Relaxed structures from a DFT study of interstitial B near the interface of SiO2 on Si(001) (model 2)

They can include metastable forms and reference structures, such as a clean host or a free molecule. Learned potentials proposed many of the starting structures, and made any amorphous part.

A periodic cell (BH6O84Si167, charge -1), relaxed in r2SCAN:
258
Lattice="12.1738 0 0 0 12.1738 0 0.0833 -0.0539 29.9199" pbc="T T T"
H 12.108 8.123 0.041
Si 9.043 6.919 0.226
Si 7 10.717 0.54
Si 4.087 5.233 0.679
O 7.835 7.905 0.69
Si 0.92 0.375 0.846
O 8.592 5.545 0.953
Si 10.046 2.971 1.097
O 3.889 6.79 1.07
Si 11.156 7.715 1.091
H 3.526 1.206 1.154
Si 4.912 1.739 1.236
Si 0.01 4.058 1.208
O 2.042 11.396 1.157
Si 10.896 11.604 1.269
O 2.997 9.077 1.898
Si 7.31 8.823 1.963
Si 6.15 0.029 2.222
Si 1.132 2.309 2.307
Si 8.735 4.555 2.252
Si 4.736 3.74 2.378
Si 3.551 7.628 2.431
Si 9.926 1.116 2.497
Si 12.058 6.028 2.46
Si 11.002 9.616 2.47
Si 2.518 10.539 2.469
Si 5.597 7.974 3.527
Si 7.94 0.623 3.649
Si 6.743 4.239 3.55
Si 9.044 9.153 3.633
Si 4.362 11.469 3.628
Si 2.964 2.973 3.691
Si 1.803 6.639 3.705
Si 10.287 5.417 3.833
Si 0.644 10.187 3.839
Si 11.655 1.779 3.889
Si 6.149 6.097 4.91
Si 3.696 1.135 4.992
Si 7.326 2.441 5.003
Si 4.96 9.69 5.031
Si 8.52 10.958 5.034
Si 2.408 4.806 5.061
Si 9.66 7.313 5.054
Si 0.07 12.074 5.144
Si 10.989 3.619 5.178
Si 1.241 8.394 5.175
Si 4.314 5.443 6.317
Si 1.919 0.527 6.438
Si 5.514 1.788 6.366
Si 9.132 2.989 6.446
Si 7.882 6.665 6.416
Si 11.526 7.847 6.446
Si 3.128 9.057 6.41
Si 6.734 10.323 6.419
Si 10.366 11.499 6.427
Si 0.64 4.234 6.502
Si 4.92 3.624 7.723
Si 9.769 1.148 7.79
Si 1.279 2.366 7.793
Si 8.53 4.836 7.777
Si 12.176 6.054 7.835
Si 3.715 7.238 7.753
Si 7.317 8.495 7.78
Si 10.979 9.684 7.805
Si 2.522 10.88 7.788
Si 6.136 12.146 7.758
Si 7.957 0.531 9.149
Si 11.615 1.74 9.145
Si 3.115 3.002 9.121
Si 6.725 4.206 9.141
Si 1.876 6.682 9.132
Si 5.508 7.868 9.139
Si 9.144 9.081 9.146
Si 0.674 10.282 9.139
Si 4.34 11.516 9.136
Si 10.35 5.423 9.165
Si 3.719 1.161 10.484
Si 7.336 2.351 10.489
Si 10.971 3.57 10.486
Si 2.51 4.848 10.458
Si 6.151 6.059 10.491
Si 9.767 7.278 10.505
Si 1.3 8.493 10.545
Si 4.932 9.698 10.509
Si 8.565 10.889 10.541
Si 0.065 12.084 10.525
Si 0.664 4.223 11.759
Si 4.337 5.449 11.843
Si 1.92 0.518 11.861
Si 5.529 1.731 11.87
Si 9.15 2.935 11.859
Si 7.963 6.677 11.876
Si 11.591 7.911 11.856
Si 3.145 9.115 11.918
Si 6.74 10.271 11.902
Si 10.413 11.467 11.903
Si 1.292 2.405 13.089
Si 12.203 6.042 13.1
Si 9.769 1.108 13.242
Si 4.964 3.602 13.168
Si 8.527 4.798 13.156
Si 3.836 7.284 13.241
Si 7.414 8.495 13.3
Si 2.52 10.91 13.341
Si 6.079 12.064 13.267
Si 11.033 9.679 13.352
Si 11.675 1.808 14.447
Si 3.106 3.004 14.44
Si 10.387 5.353 14.436
Si 1.864 6.737 14.368
Si 7.909 0.453 14.59
Si 6.759 4.184 14.579
Si 5.695 7.79 14.722
Si 0.689 10.342 14.738
Si 9.2 9.09 14.76
Si 4.333 11.465 14.78
Si 2.481 4.915 15.63
Si 10.982 3.554 15.823
Si 3.693 1.294 15.928
Si 7.498 2.358 15.857
Si 9.874 7.097 15.888
Si 0.067 0.129 15.966
Si 1.377 8.416 15.964
Si 6.243 5.896 16.134
Si 5.011 9.544 16.176
Si 8.55 10.947 16.158
Si 0.627 4.493 16.954
Si 4.058 5.956 17.003
Si 10.178 0.269 17.112
Si 5.589 2.03 17.135
O 8.937 6.455 17.103
Si 11.807 7.392 17.138
Si 1.834 0.913 17.335
Si 9.4 2.552 17.271
Si 3.344 8.237 17.29
B 7.904 5.66 17.497
Si 6.833 10.027 17.644
O 0.164 5.927 17.664
O 5.398 3.394 18.012
O 5.801 0.831 18.191
H 2.215 11.949 18.212
Si 1.536 3.029 18.491
O 8.036 4.799 18.534
O 11.321 8.197 18.465
Si 4.312 4.399 18.676
O 3.049 8.521 18.888
O 3.014 3.492 19.016
Si 5.949 11.683 19.073
O 9.797 10.237 19.228
Si 10.431 11.732 19.285
Si 7.339 8.503 19.479
Si 8.701 3.67 19.642
O 6.291 7.248 19.586
O 8.872 7.913 19.598
Si 10.27 8.737 19.552
O 4.467 11.351 19.668
O 0.636 3.171 19.822
O 11.973 11.642 19.84
O 7.768 2.332 19.898
O 4.9 5.023 20.049
O 10.236 3.266 20.203
O 6.942 12.028 20.315
O 9.539 0.383 20.358
Si 2.929 8.344 20.491
Si 8.062 0.961 20.71
Si 5.394 6.427 20.679
H 7.098 9.351 20.672
O 2.206 0.139 20.777
Si 11.65 2.95 20.905
O 1.459 7.799 20.897
O 11.092 8.811 20.932
O 8.268 4.574 21.002
O 4.099 7.352 21.039
Si 3.502 11.325 20.962
Si 0.601 0.083 21.115
O 3.029 9.797 21.185
O 12.013 1.463 21.482
Si 0.066 7.981 21.7
O 11.607 6.512 21.871
O 6.275 6.012 21.977
H 8.029 1.148 22.164
O 11.824 3.911 22.189
O 4.388 11.724 22.245
Si 7.337 4.799 22.279
O 0.551 11.289 22.393
O 6.559 3.42 22.705
Si 11.843 5.327 22.924
O 0.265 8.775 23.107
O 8.184 5.205 23.619
O 1.087 5.625 23.633
Si 12.212 10.319 23.553
O 4.967 1.569 23.724
Si 4.543 0.022 23.769
O 10.653 10.686 23.802
Si 6.104 2.652 24.052
O 10.748 5.415 24.097
O 3.115 11.985 24.501
Si 9.374 4.803 24.637
O 5.658 11.369 24.586
O 9.561 3.189 24.739
O 7.323 1.88 24.812
O 8.154 10.645 24.782
O 0.917 10.576 24.902
O 3.172 5.187 24.993
O 5.543 6.338 24.951
O 6.288 8.856 24.952
Si 9.679 11.087 25.024
O 5.45 3.732 25.055
Si 1.578 5.336 25.131
O 9.644 0.534 25.201
Si 6.67 10.378 25.335
Si 8.828 1.922 25.419
Si 4.684 5.072 25.476
Si 2.354 11.007 25.523
O 0.915 3.923 25.611
Si 5.994 7.579 25.877
O 3.267 9.712 25.866
O 9.141 5.434 26.112
O 1.189 6.582 26.112
O 10.246 10.196 26.247
O 2.89 2.414 26.481
O 7.309 7.218 26.747
O 0.424 1.51 26.837
Si 1.361 2.858 26.752
O 4.794 7.888 26.915
O 8.766 2.204 27.012
O 6.595 10.527 26.969
O 2.14 11.726 26.954
H 3.602 2.553 27.115
O 4.668 5.119 27.098
Si 8.211 5.998 27.297
Si 3.668 8.976 27.262
Si 1.025 7.381 27.517
O 11.952 8.459 27.457
Si 11.084 9.844 27.569
Si 0.87 0.194 27.706
O 7.245 4.774 27.765
O 2.355 8.252 27.867
O 11.984 11.161 27.878
O 5.37 2.875 28.074
O 1.191 3.629 28.148
Si 5.707 4.47 28.136
O 5.43 0.257 28.287
O 4.354 10.012 28.32
Si 5.769 10.831 28.357
O 9.268 0.122 28.501
Si 8.851 1.69 28.523
O 9.09 6.562 28.541
O 0.87 6.221 28.66
O 9.973 9.748 28.773
Si 5.821 1.641 29.041
O 1.232 0.721 29.196
O 7.419 1.78 29.261
Si 1.286 4.756 29.278
O 9.838 2.615 29.409
O 5.445 5.089 29.597
Si 9.368 11.063 29.59
O 2.839 4.739 29.786

A periodic cell (BH6O84Si167, charge -1), relaxed in r2SCAN:
258
Lattice="12.1738 0 0 0 12.1738 0 0.0833 -0.0539 29.9199" pbc="T T T"
H 12.075 8.147 0.038
Si 9.027 6.938 0.26
Si 7.004 10.726 0.541
Si 4.106 5.24 0.693
O 7.806 7.894 0.735
Si 0.935 0.387 0.822
O 8.601 5.534 0.94
H 3.527 1.212 1.142
Si 10.059 2.98 1.109
O 3.907 6.802 1.06
Si 11.144 7.731 1.102
O 2.052 11.405 1.137
Si 4.911 1.746 1.225
Si 0.018 4.068 1.222
Si 10.908 11.617 1.252
O 3.005 9.09 1.875
Si 7.297 8.845 1.985
Si 6.154 0.043 2.212
Si 1.143 2.313 2.296
Si 8.739 4.56 2.252
Si 4.745 3.742 2.379
Si 3.556 7.643 2.416
Si 9.935 1.119 2.49
Si 12.059 6.044 2.457
Si 11.001 9.636 2.466
Si 2.525 10.55 2.451
Si 6.749 4.248 3.544
Si 5.591 7.989 3.527
Si 7.945 0.636 3.637
Si 9.043 9.178 3.629
Si 4.367 11.479 3.612
Si 2.968 2.978 3.679
Si 1.809 6.655 3.684
Si 10.286 5.435 3.825
Si 0.651 10.203 3.821
Si 11.664 1.788 3.877
Si 6.152 6.107 4.896
Si 3.703 1.143 4.973
Si 7.332 2.452 4.992
Si 2.412 4.821 5.033
Si 9.657 7.332 5.039
Si 4.959 9.706 5.021
Si 8.521 10.978 5.028
Si 0.077 12.085 5.127
Si 10.993 3.632 5.158
Si 1.244 8.407 5.152
Si 5.517 1.797 6.348
Si 4.314 5.45 6.291
Si 1.927 0.538 6.411
Si 9.139 3.003 6.427
Si 7.882 6.679 6.401
Si 11.526 7.867 6.417
Si 3.127 9.066 6.387
Si 6.735 10.337 6.405
Si 10.373 11.516 6.408
Si 0.646 4.255 6.47
Si 1.291 2.386 7.747
Si 4.922 3.635 7.697
Si 3.711 7.242 7.72
Si 6.135 12.157 7.742
Si 9.775 1.164 7.766
Si 8.536 4.849 7.757
Si 12.172 6.073 7.798
Si 7.314 8.507 7.762
Si 10.986 9.701 7.779
Si 2.524 10.888 7.756
Si 7.96 0.546 9.121
Si 11.636 1.765 9.094
Si 3.114 3.013 9.088
Si 6.726 4.221 9.112
Si 10.358 5.443 9.139
Si 1.867 6.699 9.093
Si 5.496 7.872 9.107
Si 9.151 9.095 9.111
Si 0.685 10.297 9.108
Si 4.334 11.513 9.107
Si 3.708 1.16 10.441
Si 10.995 3.582 10.44
Si 2.489 4.861 10.41
Si 7.336 2.367 10.456
Si 6.154 6.074 10.46
Si 9.785 7.304 10.474
Si 1.309 8.508 10.513
Si 4.912 9.691 10.482
Si 8.567 10.9 10.5
Si 0.081 12.117 10.468
Si 0.664 4.239 11.742
Si 1.921 0.524 11.838
Si 5.517 1.721 11.813
Si 9.169 2.961 11.797
Si 4.31 5.471 11.775
Si 7.973 6.714 11.832
Si 11.611 7.944 11.825
Si 6.736 10.248 11.842
Si 10.435 11.499 11.822
Si 3.138 9.112 11.919
Si 1.296 2.409 13.07
Si 4.892 3.602 13.06
Si 8.591 4.839 13.077
Si 12.204 6.068 13.069
Si 9.762 1.117 13.159
Si 3.863 7.269 13.231
Si 6.049 12.028 13.188
Si 7.469 8.533 13.281
Si 11.055 9.749 13.284
Si 2.494 10.918 13.341
Si 6.737 4.187 14.344
Si 1.88 6.724 14.345
Si 11.646 1.819 14.39
Si 3.108 2.994 14.442
Si 10.357 5.553 14.429
Si 7.9 0.381 14.465
Si 5.77 7.767 14.697
Si 9.3 9.137 14.707
Si 4.337 11.429 14.745
Si 0.654 10.366 14.753
Si 7.328 2.313 15.561
Si 10.982 3.656 15.648
Si 2.48 4.902 15.646
Si 3.673 1.24 15.916
Si 9.588 7.168 15.936
Si 1.31 8.372 15.939
Si 12.143 0.193 15.994
Si 6.314 5.758 16.01
Si 5.006 9.497 16.137
Si 8.56 10.979 16.122
Si 9.191 2.766 16.857
Si 0.571 4.489 16.954
Si 4.137 5.931 16.967
Si 11.637 7.369 17.029
Si 5.586 1.972 17.08
Si 10.047 0.431 17.19
O 7.395 5.241 17.206
Si 3.318 8.192 17.246
Si 1.795 0.934 17.314
O 12.209 5.918 17.59
Si 6.849 9.972 17.578
B 8.211 4.358 17.853
O 5.395 3.294 18.022
O 6.07 0.821 18.112
H 2.15 11.974 18.206
O 11.424 8.24 18.399
Si 1.531 3.035 18.495
Si 4.356 4.375 18.653
O 3.065 8.457 18.861
O 3.001 3.554 18.996
Si 6.034 11.655 18.997
O 9.895 10.257 19.149
O 8.416 4.519 19.187
Si 10.439 11.773 19.334
O 8.953 7.896 19.45
Si 7.403 8.443 19.386
Si 10.341 8.741 19.46
O 6.369 7.184 19.569
O 4.52 11.455 19.586
O 12.011 11.749 19.81
O 0.697 3.043 19.885
O 4.995 4.955 20.032
O 7.001 11.915 20.283
O 7.89 2.232 20.417
O 10.36 3.039 20.428
Si 8.828 3.548 20.413
Si 2.997 8.307 20.467
O 9.594 0.231 20.574
Si 5.463 6.374 20.65
H 7.205 9.287 20.593
O 2.274 0.064 20.781
O 1.519 7.841 20.948
O 11.117 8.767 20.874
Si 3.614 11.311 20.916
Si 8.094 0.709 20.956
O 4.146 7.273 20.995
Si 0.684 0 21.133
Si 11.832 2.834 21.075
O 3.228 9.76 21.129
O 12.198 1.376 21.683
O 8.557 4.468 21.709
Si 0.074 7.939 21.67
O 11.658 6.439 21.786
O 6.348 6 21.975
O 4.492 11.743 22.2
O 11.971 3.868 22.294
O 0.589 11.08 22.3
H 7.952 0.656 22.416
Si 7.284 4.848 22.629
O 6.452 3.476 22.884
Si 11.821 5.329 22.933
O 0.157 8.669 23.128
Si 12.191 10.234 23.531
O 0.996 5.713 23.724
Si 4.552 -0.022 23.752
O 4.915 1.543 23.804
O 10.662 10.718 23.782
O 7.957 5.298 24.042
O 10.6 5.425 23.977
Si 6.018 2.633 24.195
O 3.103 11.878 24.414
O 5.669 11.341 24.581
O 9.499 3.2 24.743
Si 9.342 4.82 24.755
O 8.166 10.609 24.774
O 7.268 1.873 24.908
O 6.285 8.829 24.936
O 0.911 10.499 24.867
O 5.439 6.33 24.967
Si 9.682 11.087 25.014
O 3.098 5.164 25.059
O 9.606 0.535 25.196
O 5.345 3.695 25.202
Si 1.51 5.362 25.196
Si 6.68 10.347 25.329
Si 8.8 1.922 25.451
Si 2.339 10.957 25.487
O 0.822 3.95 25.644
Si 4.606 5.072 25.555
Si 5.99 7.555 25.869
O 3.259 9.682 25.883
O 1.166 6.605 26.181
O 10.273 10.2 26.23
O 9.309 5.407 26.265
O 2.832 2.431 26.453
O 7.345 7.163 26.657
Si 1.31 2.879 26.765
O 0.38 1.53 26.853
O 2.108 11.743 26.879
O 8.793 2.224 27.034
O 4.845 7.913 26.955
O 6.607 10.504 26.961
H 3.552 2.555 27.08
O 4.638 5.168 27.172
Si 8.241 5.997 27.325
Si 3.69 8.98 27.288
O 11.968 8.487 27.5
Si 1.035 7.407 27.583
Si 11.083 9.861 27.575
Si 0.866 0.204 27.686
O 7.245 4.783 27.755
O 2.384 8.257 27.912
O 11.979 11.18 27.883
O 5.372 2.893 28.074
O 1.197 3.654 28.161
Si 5.711 4.485 28.158
O 5.481 0.274 28.259
O 4.36 10.05 28.32
Si 5.791 10.842 28.351
O 9.253 0.136 28.508
Si 8.86 1.708 28.545
O 9.052 6.628 28.573
O 0.886 6.244 28.721
O 9.957 9.766 28.76
Si 5.833 1.658 29.036
O 1.269 0.72 29.17
O 7.427 1.823 29.275
Si 1.302 4.766 29.308
O 9.86 2.625 29.419
O 5.481 5.086 29.629
Si 9.363 11.075 29.594
O 2.862 4.738 29.795

A periodic cell (BH6O84Si167, net moment 1 μB), relaxed in r2SCAN:
258
Lattice="12.1738 0 0 0 12.1738 0 0.0833 -0.0539 29.9199" pbc="T T T"
H 12.133 8.171 0.049
Si 9.069 6.942 0.199
Si 7.017 10.739 0.535
Si 4.109 5.249 0.676
O 7.856 7.927 0.661
Si 0.937 0.396 0.811
O 8.61 5.568 0.921
H 3.519 1.228 1.144
Si 10.056 2.999 1.08
O 3.891 6.805 1.061
Si 11.17 7.746 1.081
O 2.051 11.415 1.142
Si 4.906 1.755 1.229
Si 0.021 4.083 1.21
Si 10.91 11.633 1.251
Si 7.322 8.838 1.938
O 3 9.099 1.887
Si 6.149 0.049 2.211
Si 8.74 4.585 2.227
Si 1.14 2.326 2.288
Si 4.742 3.757 2.374
Si 3.555 7.651 2.418
Si 9.928 1.142 2.475
Si 12.063 6.058 2.452
Si 11.004 9.646 2.458
Si 2.521 10.561 2.456
Si 6.748 4.271 3.532
Si 5.602 8.002 3.511
Si 7.938 0.656 3.629
Si 9.043 9.184 3.615
Si 4.361 11.494 3.618
Si 2.962 3 3.679
Si 1.805 6.669 3.696
Si 10.283 5.451 3.813
Si 0.645 10.215 3.825
Si 11.657 1.803 3.867
Si 6.148 6.127 4.896
Si 3.69 1.162 4.978
Si 7.323 2.475 4.984
Si 2.405 4.837 5.048
Si 9.654 7.345 5.037
Si 4.956 9.716 5.021
Si 8.506 10.992 5.012
Si 10.987 3.648 5.149
Si 0.062 12.1 5.127
Si 1.236 8.422 5.164
Si 5.506 1.828 6.348
Si 4.31 5.479 6.303
Si 1.908 0.558 6.419
Si 9.13 3.027 6.418
Si 7.877 6.702 6.403
Si 11.515 7.882 6.429
Si 3.119 9.086 6.399
Si 6.725 10.364 6.409
Si 10.348 11.538 6.401
Si 0.63 4.268 6.479
Si 6.124 0.019 7.746
Si 4.91 3.663 7.708
Si 3.704 7.268 7.745
Si 9.754 1.191 7.763
Si 1.264 2.399 7.766
Si 8.531 4.869 7.756
Si 12.161 6.085 7.815
Si 7.305 8.533 7.768
Si 10.95 9.725 7.775
Si 2.505 10.912 7.771
Si 7.948 0.587 9.134
Si 11.595 1.79 9.117
Si 3.092 3.042 9.095
Si 6.726 4.242 9.115
Si 1.854 6.712 9.114
Si 5.496 7.91 9.131
Si 9.129 9.123 9.134
Si 0.634 10.333 9.101
Si 4.321 11.56 9.116
Si 10.34 5.463 9.158
Si 2.473 4.871 10.446
Si 3.692 1.206 10.461
Si 7.329 2.404 10.487
Si 10.964 3.61 10.479
Si 6.153 6.088 10.462
Si 9.748 7.318 10.497
Si 1.239 8.537 10.49
Si 4.913 9.749 10.494
Si 8.55 10.943 10.516
Si 0.036 12.14 10.492
Si 1.876 0.591 11.833
Si 5.507 1.766 11.842
Si 0.635 4.26 11.789
Si 4.331 5.46 11.779
Si 3.061 9.191 11.832
Si 9.145 3.005 11.865
Si 7.943 6.724 11.872
Si 11.566 7.947 11.852
Si 6.735 10.329 11.885
Si 10.395 11.528 11.879
Si 1.267 2.442 13.136
Si 4.938 3.626 13.143
Si 12.151 6.079 13.129
Si 3.756 7.33 13.062
Si 9.746 1.163 13.231
Si 8.536 4.873 13.182
Si 7.405 8.556 13.286
Si 11.013 9.741 13.318
Si 2.459 10.981 13.284
Si 6.054 12.113 13.258
Si 1.894 6.721 14.295
Si 11.626 1.834 14.491
Si 3.12 3.01 14.474
Si 6.737 4.234 14.54
Si 10.345 5.456 14.546
Si 5.521 7.927 14.518
Si 7.89 0.512 14.585
Si 0.663 10.394 14.713
Si 4.264 11.502 14.724
Si 9.219 9.152 14.75
Si 2.462 4.92 15.631
Si 5.978 6.049 15.78
Si 1.541 8.463 15.808
Si 7.39 2.406 15.868
Si 10.972 3.62 15.866
Si 12.172 0.145 16.018
Si 3.674 1.268 15.963
Si 9.983 7.269 15.992
Si 4.881 9.588 16.086
Si 8.518 10.989 16.14
Si 0.627 4.521 16.996
Si 4.02 5.973 17.021
Si 12.074 7.505 17.04
Si 10.114 0.25 17.243
Si 5.553 1.981 17.225
Si 9.332 2.566 17.206
Si 1.797 0.921 17.346
Si 3.339 8.238 17.334
Si 6.695 10.065 17.468
O 0.235 6.002 17.633
B 9.067 7.078 17.806
O 5.292 3.365 18.039
O 7.728 7.035 17.982
H 2.164 11.977 18.252
O 5.97 0.909 18.371
O 12.038 8.481 18.37
Si 1.457 2.998 18.533
O 9.07 3.294 18.677
Si 4.234 4.393 18.706
O 9.806 7.314 18.94
Si 7.055 8.209 18.939
O 3.02 8.425 18.948
O 9.987 9.975 19.014
Si 5.96 11.609 19.022
O 2.892 3.556 19.101
Si 10.743 8.585 19.321
Si 10.462 11.505 19.349
O 5.804 7.446 19.634
O 4.468 11.317 19.591
O 0.445 2.886 19.799
O 12.019 11.573 19.851
O 4.891 4.959 20.069
H 7.914 8.657 20.051
Si 8.857 3.101 20.275
O 6.981 11.575 20.287
O 7.883 1.845 20.552
Si 2.915 8.258 20.565
O 9.576 12.018 20.606
Si 5.249 6.386 20.734
O 2.28 12.118 20.788
O 11.096 8.629 20.877
Si 8.085 0.313 21.035
O 10.278 2.78 20.967
O 8.199 4.405 20.981
O 1.426 7.866 21.012
Si 3.623 11.217 20.963
Si 11.865 2.677 21.203
O 3.884 7.115 21.207
O 3.268 9.674 21.243
Si 0.707 12.011 21.163
O 0.132 1.225 21.756
O 11.668 6.319 21.817
Si 12.187 7.845 21.769
O 6.315 6.004 21.901
O 4.526 11.721 22.199
O 0.081 3.78 22.302
Si 7.301 4.763 22.296
O 0.623 10.887 22.297
H 7.938 0.183 22.485
O 6.511 3.416 22.755
Si 11.979 5.222 22.951
O 12.193 8.568 23.226
O 8.223 5.198 23.562
Si 12.175 10.155 23.578
Si 4.558 -0.013 23.748
O 1.13 5.733 23.701
O 4.914 1.556 23.755
O 10.677 10.734 23.793
O 10.794 5.251 24.03
Si 6.063 2.622 24.097
O 3.101 11.872 24.392
Si 9.389 4.761 24.607
O 5.674 11.373 24.598
O 9.502 3.147 24.723
O 7.288 1.823 24.813
O 8.171 10.615 24.764
O 6.286 8.857 24.947
O 0.931 10.443 24.88
O 3.217 5.208 25.018
O 5.598 6.322 24.967
Si 9.688 11.075 25.027
O 5.455 3.713 25.11
O 9.623 0.516 25.235
Si 1.63 5.382 25.182
Si 6.688 10.372 25.335
Si 8.787 1.891 25.438
Si 4.719 5.077 25.514
Si 2.358 10.942 25.479
O 0.956 3.959 25.616
Si 6.026 7.582 25.885
O 3.295 9.682 25.872
O 9.167 5.442 26.061
O 1.251 6.612 26.172
O 10.271 10.159 26.224
O 2.91 2.426 26.515
O 7.361 7.243 26.729
O 0.441 1.54 26.817
Si 1.379 2.886 26.761
O 4.832 7.885 26.933
O 2.13 11.73 26.869
O 8.72 2.212 27.019
O 6.633 10.531 26.966
H 3.623 2.598 27.14
O 4.702 5.143 27.131
Si 8.258 6.014 27.272
Si 3.707 8.978 27.281
O 11.991 8.483 27.484
Si 1.066 7.412 27.571
Si 11.104 9.856 27.564
Si 0.888 0.208 27.663
O 7.286 4.803 27.757
O 11.985 11.192 27.839
O 2.398 8.279 27.921
O 5.42 2.899 28.081
O 1.186 3.66 28.15
Si 5.755 4.493 28.156
O 5.476 0.28 28.27
O 4.391 10.037 28.314
Si 5.806 10.852 28.352
O 9.275 0.141 28.491
Si 8.854 1.706 28.533
O 9.143 6.578 28.511
O 0.897 6.251 28.707
O 9.988 9.771 28.762
Si 5.845 1.658 29.047
O 1.272 0.715 29.156
O 7.44 1.793 29.306
Si 1.31 4.773 29.292
O 9.858 2.64 29.389
O 5.489 5.109 29.616
Si 9.382 11.083 29.582
O 2.874 4.739 29.769
